Simulation summary

SbNbS$_{4}$ (space group P$\bar{6}$m2, no. 187), W incorporated on the Nb sublattice, 1 in every 4 substituted
functional: PBE+D3(BJ)
substitution energy: 1.0 eV